First-principles data

PBEsol ΔSCF on HSE06 geometries gives a Si atom (bonded to 1 H at 1.48 Å and 3 Si at 2.32 to 2.33 Å; bonded to the added H; 2.1 Å into the Si from the interface) at a Si vacancy with added 2 H (charge -1; spin moment 1 μB; 3.4 Å into the Si from the interface) in a stack of structural model 3 of SiO₂ on (001)-oriented Si (remark: atoms' shifts narrowly missed their lab check; one small model of the interface; the mean of any spin-split line; the frozen core made Si's shifts 12% too large in test molecules) a core-level Si 2p binding-energy shift (relative to the mean line inside the Si without the defect) of -0.50 eV. HSE06 ΔSCF on r²SCAN+rVV10 geometries predicts that a C atom (in C5HF6O2; bonded to H and 2 C) of reacted hexafluoroacetylacetone (enol) (split into C5HF6O2 (on Cu) and H (on O)) on clean (111) surface of Cu₂O (adsorption density 0.81 nm⁻²) (remark: not checked against measurements; another termination may be more stable; the surface is metastable, as it has a lower form; includes a rearrangement of the slab; other products may be lower; less sure, as electrons probably drifted into a level that the hole pulls down) has a core-level C 1s binding-energy shift (relative to C bonded to H and 2 C in gaseous Hhfac) of -1.87 eV. HSE06-D3(BJ)//r²SCAN+rVV10 gives the etch step NF3(g) → 3 F (each on 1 Si) + N (on 1 N), with the surface's Si-N parted, and Si-N and Si-N formed (NF3 breaking its N-F bond) on β-Si₃N₄(0001) surface without terminating groups (simulation cell of 1.50 nm²) (remark: the surface is metastable, as it has a lower form) a computed gap of the thin slab with its surface states (before the step) of 3.77 eV, a highest occupied level of the slab (before the step, relative to vacuum) of -6.76 eV, a lowest unoccupied level of the slab (before the step, relative to vacuum) of -2.99 eV and a computed gap of the thin slab with its surface states (with the products adsorbed) of 2.88 eV. rev-vdW-DF2 gives the band of the bend of OH bonded to two Al (the 2nd highest in wavenumber of 3 such; one mode per cell) at the reacting site before the step O-H* + HfCl4 → O-HfCl3* + HCl on amorphous Al2O3 with 7.2 OH per nm² (1.1 nm² cell) (remark: not checked against measurements; one small patch, and a learned potential made the glass; other bonds also changed, which the equation doesn't show) an infrared intensity (per cell, field normal to the surface) of 41 km/mol. LAK on r²SCAN geometries gives an O atom (bonded to 2 In and 2 Ga; to 2 In and 1 Ga without the defect; 2.50 Å from the defect) at an O vacancy holding one H (charge -1; as H on metal; the missing O was bonded to 1 In, 1 Ga and 1 Zn; nearest metals In at 1.9 Å, Ga at 2.0 Å, Zn at 2.4 Å, In at 2.5 Å and Ga at 3.0 Å) in amorphous In-Ga-Zn-O (In:Ga:Zn = 3:2:1) (remark: such values missed their lab check; a learned potential made the glass; it may ionize in a larger cell; metals trap two of the electrons, and in HSE06 such forms are almost never as stable as charge +1; includes a lasting rearrangement of the glass) a quadrupole coupling C_Q of ¹⁷O of -1.76 MHz. LAK on r²SCAN geometries predicts that an O atom (bonded to 2 Ga and 1 Zn; 3.75 Å from the defect) at an O vacancy (charge +2; the missing O was bonded to 1 Ga and 3 Zn; nearest metals Ga at 2.0 Å, Zn at 2.1 Å, Zn at 2.6 Å, Zn at 2.7 Å and Ga at 3.2 Å) in amorphous Ga-Zn oxide (Ga:Zn = 1:5) (remark: such values missed their lab check; a learned potential made the glass) has a quadrupole coupling C_Q of ¹⁷O of 4.77 MHz. PBEsol on HSE06 geometries gives V(O)-Mg(Zr) in baddeleyite (ZrO₂) (charge +1, spin 1/2, on the O site with 3 Zr at a mean 2.09 Å, about C1 symmetry, nucleus: O with 3 Zr at 2.05 to 2.20 Å, 2.6 Å from the atom with the most spin) (remark: this charge is never the stable one) an isotropic ¹⁷O hyperfine coupling a of -11.2 MHz, an axial ¹⁷O hyperfine coupling b (A∥ = a + 2b) of -17.0 MHz and a net spin on the atom (in its Voronoi cell) of 0.108 electrons. DFT (r2SCAN) predicts that Be on Ga's site next to F on O's site in β-Ga2O3 in C2/m (in its lowest form at each charge) (remark: the supercell may bias an open shell's anisotropy; not checked against measurements) has a lowest principal value of the elastic dipole (positive if it expands the crystal) (charge +1, Fermi level at the valence band top) of -9.3 eV, a middle principal value of the elastic dipole (positive if it expands the crystal) (charge +1, Fermi level at the valence band top) of -6.4 eV and a highest principal value of the elastic dipole (positive if it expands the crystal) (charge +1, Fermi level at the valence band top) of -4.2 eV. harmonic transition-state theory on r²SCAN+rVV10//rev-vdW-DF2 predicts that the reaction Al(EtCp)(CH3)2* → Al(CH3)2* + (EtCp)* on Al-terminated NiAl(100) (remark: the same calculation in rev-vdW-DF2 missed its lab check on barriers; no saddle, as the path falls straight to the products) has a log10 of the backward rate constant in s⁻¹ (300 °C, per site at unit coverages) of 5.6 and a log10 of the reaction probability per collision from the gas (300 °C) of 0.0. RPBE//rev-vdW-DF2 gives the reaction MoCp2Cl2(g) + 5 O2(g) → Mo(s) + Cl2(g) + 10 CO(g) + 5 H2(g) (remark: this method missed its lab check, putting depositions too far uphill) an electronic reaction energy of -7.17 eV, a reaction free energy with each gas at 1 bar (200 °C) of -15.69 eV, a reaction free energy with each gas at 1 bar (300 °C) of -17.18 eV and a reaction free energy with each gas at 1 bar (400 °C) of -18.67 eV. DFT (r2SCAN) predicts that La:HfO₂ in the antipolar Pbca phase, 6.25 cation% La, with compensating V_O on 1.56% of O sites (-3% biaxial strain relative to the polar phase's (001) plane, lowest-energy orientation for this phase, one Hf₃₀La₂O₆₃ SQS cell) (remark: not checked against measurements) has an energy relative to the polar Pca21 film of -73.9 meV per formula unit. DFT (r2SCAN) gives the point defect Agᵢ in zinc-blende ZnSe a Bader charge of the Ag atom (defect charge +1) of 0.31 e. DD-r²SCAN predicts that Niᵢ-Ga(Si) in c-Si (charge-state-specific ground-state geometry) has a lowest principal value of the elastic dipole (positive if it expands the crystal) (charge -1, Fermi level at the valence band top) of 3.2 eV, a middle principal value of the elastic dipole (positive if it expands the crystal) (charge -1, Fermi level at the valence band top) of 3.2 eV and a highest principal value of the elastic dipole (positive if it expands the crystal) (charge -1, Fermi level at the valence band top) of 5.0 eV. r²SCAN with semicore states predicts that an In atom (bonded to 6 O at 2.13 to 2.35 Å) (the higher in coupling of 2 such) in amorphous indium-zinc oxide (2:1 In:Zn) (quenched, defect-free, sample ID 3) (remark: such values missed their lab check, which had only other elements; a learned potential made the glass) has a quadrupole coupling C_Q of ¹¹⁵In of -92 MHz. r²SCAN + T-matrix and Boltzmann transport gives Mn on In's site in zinc-blende InAs in F-43m (charge -1, 5 unpaired electrons, no free-carrier scattering, 1e20 defects/cm³) (remark: this method missed its lab check on dopants that give free carriers; the defect's scattering is probably a little low; leaves out scattering by the defect's spin or reorientation; the change in the bonds probably reaches beyond the atoms calculated; the host's gap nearly or wholly closes in this functional) a reduction of the lattice thermal conductivity at 300 K of 25 % and an added thermal resistivity at 300 K of 14 m K/kW. hybrid DFT (HSE06) predicts that Cuᵢ-Si(Hf) in monoclinic HfO₂ in P2₁/c, no. 14 (charge 0, spin 1/2, about C1 symmetry, nucleus: Si with 3 O at 1.64 to 1.67 Å, 1 Cu at 2.16 Å and 1 Hf at 2.85 Å, part of the defect, 2.16 Å from the atom with the most spin) has a net spin on the atom (in its Voronoi cell) of 0.290 electrons, a net s spin on the atom (in its PAW sphere) of 0.086 electrons, a net p spin on the atom (in its PAW sphere) of 0.098 electrons and a net d spin on the atom (in its PAW sphere) of 0.006 electrons.